{"formula": "monoclinic HfO2", "sg": "P21/c", "case": "F on O's site next to Si on Hf's site, charge 0, spin 1/2, on the O site with 3 Hf at a mean 2.08 Å, about C1 symmetry, nucleus: O with 1 Si at 1.72 Å and 2 Hf at 2.12 to 2.13 Å, 1.72 Å from the atom with the most spin", "xc": "HSE", "remark": "the sign means little, as η is near 1", "nuclear quadrupole coupling constant of ¹⁷O [MHz]": -2.50, "ηQ": 0.92}
{"formula": "rutile TiO2", "case": "complex of a vacant O site and Ga on the Ti site, charge 0, spin 1/2, about C1 symmetry, nucleus: O with 3 Ti at 1.86 to 2.02 Å, 2.02 Å from the atom with the most spin", "xc": "DD-PBE0 on HSE06 geometries", "remark": "the defect's images may have set the spin's place; the sign means little, as η is near 1", "nuclear quadrupole coupling constant of ¹⁷O [MHz]": -1.20}